Calculated properties

Within rev-vdW-DF2, solid Y(bipy)(hfac)3 (hypothetical molecular crystal built by substitution in the Dy analogue's structure, P21/c, 8 f.u. in the primitive cell, crystallographic disorder replaced by an ordered arrangement) is found to have an average length of the Y–O bonds of 2.340 angstrom, an average length of the Y–N bonds of 2.503 angstrom, a shortest F···H contact between neighbouring molecules of 2.26 angstrom, a shortest F···C contact between neighbouring molecules of 2.98 angstrom, a shortest intermolecular d(F···F) of 2.69 angstrom and a shortest Y···C contact between neighbouring molecules of 4.38 angstrom.